First-principles data

According to PBEsol, Ti2BP [P63/mmc] has a density of states within about 0.2 eV of the Fermi level of 0.312 states/eV per atom, a shear modulus (Hill average) of 105.0 GPa, a Young's modulus (Hill average) of 261.0 GPa, an elastic constant C11 of 253.4 GPa, an elastic constant C12 of 102.5 GPa and an elastic constant C13 of 124.2 GPa.